First-principles data

Q: What does SevenNet-l3i5 (machine-learned potential) give for ordered CdS0.5Se0.5 [R-3m]?
A: The enthalpy of formation is -0.5 eV atom⁻¹.

Q: What does SevenNet-l3i5 (machine-learned potential) give for ScIn2GaO6 [P-6m2]?
A: The enthalpy of formation is -2.1 eV atom⁻¹.

Task: estimate the r2SCAN result for P substituting for C (next to 3 Si) in NbSiC2 [P3m1] (1 in 16).
Answer: ΔE_sub -0.2 eV

Q: What does r2SCAN give for WC-type MoC(11-20) surface (t_film = 5.8 Å)?
A: The workfunction is 4.3 eV.
As measured, MoC (phase not stated) has a work function of 3.8 eV.

Task: estimate the PBE result for Te replacing As (site 2 of 5) in Ga4Al2As5Sb [P3m1] (1 out of 15).
Answer: calculated HOMO-LUMO gap 0.000 eV

Q: What does revPBE+D3(BJ) give for NaCl-type GaN(001) surface (t_film = 12.8 Å)?
A: The ionization potential (IP) is 4.5 eV.
In the lab, GaN (P63mc) shows an ionisation energy of 7.5 eV (p-type; sum of electron affinity and band gap).

Q: What does PBE give for marcasite FeS2(001) surface (t_film = 8.5 Å) (remark: doubtful)?
A: The surface energy σ is 1.4 J/m².

Task: estimate the PBE result for VW(100) surface [Cmmm] (t_film = 10.8 Å).
Answer: calculated bandgap energy 0.0 eV